According to PW91, CoSe (P63/mmc) (pressurized to 2 GPa) has an electronic density of states near the Fermi level (within about 0.2 eV) of 0.885 states/eV per atom and a Fermi-surface average of v_F of 3.259 10⁵ m/s.